formula & system & theory & remark & BE(C 1s) relative to E_vac of the surface prior to adsorption (single-line experimental calibration) [eV] \\
\hline
fluorinated m-HfO₂(-111) slab with 18.3 F atoms per nm² of surface & C atom (bonded to 3 H and N; C-N 1.46 Å; one of 2 alike) of intact adsorbed Hf(NEtMe)4, adsorbed at a surface density of 0.76 × 10¹⁴ per cm² & PBEsol ΔSCF on r2SCAN+rVV10 geometries & its lab check passed, but had no case like this; the surface is metastable, as it has a lower form; a bond of the surface opens & 291.09 \\